{"compound": "Sn3Ge2Si", "space_group": "I-4m2", "system": "(100) face, 8.6 Å film, hydrogen-capped", "method": "r2SCAN+D3(BJ)", "electron affinity χ [eV]": 3.47}
{"compound": "SmTl3", "space_group": "Pm-3m", "system": "(111) face, 5.5 Å film", "method": "r2SCAN+SOC", "electron work function [eV]": 3.44}
{"compound": "Hf6AlN", "space_group": "R-3", "method": "PET-OMAD-S (machine-learned potential)", "Hill shear modulus [GPa]": 47.39, "Young's modulus E in the Hill approximation [GPa]": 125.5, "elastic stiffness c11 [GPa]": 191.3, "elastic stiffness c12 [GPa]": 87.30, "elastic stiffness c13 [GPa]": 73.22, "elastic stiffness c33 [GPa]": 224.6}
{"compound": "Ni3Cu2Ga", "space_group": "Cmmm", "system": "(100) face, 7.3 Å film", "method": "DFT-PBEsol", "electron work function [eV]": 4.91}
{"compound": "Ta3W3Mo", "space_group": "R3m", "system": "neutral missing tantalum atom (v_Ta) (next to 2 Ta and 6 W), 28-atom cell, from the pure elements", "method": "DFT-PBEsol", "formation energy E_f [eV]": 4.10}
{"compound": "BiMnO3", "space_group": "Pnma", "system": "(001) face, 8.1 Å film", "method": "DFT-PBEsol", "N(E) within ~0.2 eV of EF [states/eV per atom]": 0.157, "degree of spin polarisation around EF [%]": 90.52, "maximum site-projected spin moment [μB]": 3.301}
{"compound": "Cr2GaN", "space_group": "R3m", "system": "(11-20) face, 4.2 Å film", "method": "DFT-r2SCAN", "remark": "doubtful: it includes the strain energy of another functional's geometry", "E_surf [J/m²]": 1.65}
{"compound": "La5ZnPb3", "space_group": "P6_3/mcm", "method": "r2SCAN+SOC", "heat of formation [eV per atom]": -0.71}
{"compound": "FePt2", "space_group": "I4/mmm", "system": "(001) face, 17.0 Å film", "method": "WC", "remark": "doubtful", "magnetocrystalline anisotropy energy E_MCA (positive favors an easy axis) [meV atom⁻¹]": 1.848}
{"compound": "MnB2GeO6", "space_group": "R-3", "method": "DFT-PBEsol", "maximum site-projected spin moment [μB]": 4.361}
{"compound": "Nb6VPd", "space_group": "I4/mmm", "system": "copper substitutional on palladium (Cu_Pd), 1 in 4", "method": "DFT-HSE06", "N(E) within ~0.4 eV of EF [states/eV per atom]": 0.808}
{"compound": "PdIn6", "space_group": "P4/mmm", "system": "neutral indium on the palladium site (In_Pd), 28-atom cell", "method": "DFT-HSE06", "N(E) within ~0.4 eV of EF [states/eV per atom]": 0.398}
{"compound": "Ga2TeS", "system": "silicon substitutional on gallium (Si_Ga) (next to 1 Ga, 1 S and 2 Te) in a sheet, 1 in 16", "method": "DFT-HSE06", "remark": "doubtful: it includes the strain energy of another functional's geometry", "energy of substitution [eV]": 1.95}
{"compound": "Fe2Ni7", "space_group": "P-31m", "system": "(0001) face, 6.0 Å film", "method": "optB88-vdW", "electron work function [eV]": 4.79}
{"compound": "YSc2In3N6", "space_group": "Cm", "system": "neutral Sc vacancy (site 1 of 2), 24-atom cell", "method": "WC", "total spin magnetic moment of the cell [μB]": 2.918, "maximum site-projected spin moment [μB]": 0.390}
{"compound": "Y2CoSi2", "space_group": "C2/m", "system": "(010) surface, 4.1 Å film", "method": "DFT-PBEsol", "electron work function [eV]": 3.44}
{"compound": "RuCuAl4", "system": "(100) film, about 12 Å thick", "method": "DFT-PBEsol", "remark": "doubtful", "N(E) within ~0.2 eV of EF [states/eV per atom]": 0.406}
{"compound": "Ir3Co", "space_group": "C2/m", "system": "Pt substituting for Ir (next to 3 Co and 9 Ir), 1 in 27", "method": "DFT-r2SCAN", "N(E) within ~0.4 eV of EF [states/eV per atom]": 0.956, "degree of spin polarisation around EF [%]": -17.33, "total spin magnetic moment of the cell [μB]": 16.82, "maximum site-projected spin moment [μB]": 1.911}
{"compound": "YRhBi2", "space_group": "P4/nmm", "system": "(100) face, 9.0 Å film", "method": "DFT-HSE06", "remark": "doubtful: it includes the strain energy of another functional's geometry", "E_surf [J/m²]": 0.65}
{"compound": "La2S3", "space_group": "C2/m", "system": "(010) face, 18.9 Å film", "method": "vdW-DF3-opt1", "electron affinity χ [eV]": 3.04}
{"compound": "Rb2KMnF6", "space_group": "I4/m", "method": "DFT-r2SCAN", "unit-cell parameter a [Å]": 6.087, "c lattice constant [Å]": 9.307}
{"compound": "Cr2Co5Ni", "space_group": "I4/mmm", "method": "DFT-PBEsol", "remark": "doubtful", "volume per atom [Å³/atom]": 10.4}
{"compound": "rutile TiO2", "space_group": "P42/mnm", "system": "Br substituting for O, 6.25% Br", "method": "DFT-r2SCAN", "unit-cell parameter a [Å]": 4.835, "c lattice constant [Å]": 2.983, "avg. dopant–NN distance (3 neighbors) [Å]": 2.499, "volume change per atom [%]": 10.97}
{"compound": "Chevrel-phase YMo6S8", "space_group": "R-3", "system": "neutral missing sulfur atom (v_S) (next to 3 Mo and 1 Y), 30-atom cell", "method": "DFT (LDA)", "N(E) within ~0.4 eV of EF [states/eV per atom]": 0.378}
{"compound": "Sr2Pd4AuGa3", "space_group": "P-4m2", "method": "r2SCAN+SOC", "N(E) within ~0.4 eV of EF [states/eV per atom]": 0.434}
{"compound": "ScZr3O", "space_group": "R-3m", "system": "tungsten substitutional on zirconium (W_Zr), 1 in 21", "method": "DFT-HSE06", "N(E) within ~0.4 eV of EF [states/eV per atom]": 0.733}
{"compound": "Rb2AgCrCl6", "space_group": "Fm-3m", "system": "neutral silver on the chromium site (Ag_Cr), 40-atom cell", "method": "r2SCAN+rVV10", "remark": "doubtful", "total spin magnetic moment of the cell [μB]": 9.001}
{"compound": "β-SeO2", "space_group": "Pmc21", "system": "H substituting for O (site 3 of 3), 1 in 16", "method": "HSE06+D3(BJ)", "remark": "doubtful: it includes the strain energy of another functional's geometry", "energy of substitution [eV]": 2.32}
{"compound": "YZnAsO", "space_group": "R-3m", "method": "SOGGA", "hole effective mass (harmonic mean over directions) [m₀]": 0.282}
{"compound": "PtCu2", "space_group": "P-3m1", "system": "(11-20) surface, 8.0 Å film", "method": "r2SCAN+SOC", "N(E) within ~0.2 eV of EF [states/eV per atom]": 0.551}
{"compound": "Pd5SnGe", "space_group": "P4/mmm", "system": "neutral missing palladium atom (v_Pd) (11-fold site), 28-atom cell, from the pure elements", "method": "DFT-PBEsol", "formation energy E_f [eV]": 1.51}
{"compound": "YbAuSb", "space_group": "P63mc", "method": "SevenNet-l3i5 (machine-learned potential)", "heat of formation [eV per atom]": -0.88}